Calculated properties

formula & functional & remark & harmonic-oscillator adsorption free energy at 10 Pa, 200 °C [eV] & harmonic-oscillator adsorption free energy at 10 Pa, 300 °C [eV] & harmonic-oscillator adsorption free energy at 10 Pa, 400 °C [eV] \\
\hline
AlCpCl2 adsorbed on Al-terminated Ni2Al3(10-11) & rev-vdW-DF2 & this method missed its lab check on binding energies & -1.20 & -0.94 & -0.69 \\
Al(C2H5)Br2 adsorbed on Al-terminated D023-ZrAl3(110) & rev-vdW-DF2 & this method missed its lab check on binding energies & -0.72 & -0.45 & -0.17 \\
CH3C(CH2)NH2 on η2-CuAl(001) with mixed Al/Cu termination (cell axes ordered b < c < a) & RPBE//rev-vdW-DF2 & the same calculation in rev-vdW-DF2 missed its lab check on binding energies & 0.43 & 0.73 & 1.02 \\
Co/Si-terminated CoSi2(110) with adsorbed CoI2 & RPBE//rev-vdW-DF2 & the same calculation in rev-vdW-DF2 missed its lab check on binding energies & -1.20 & -0.92 & -0.64 \\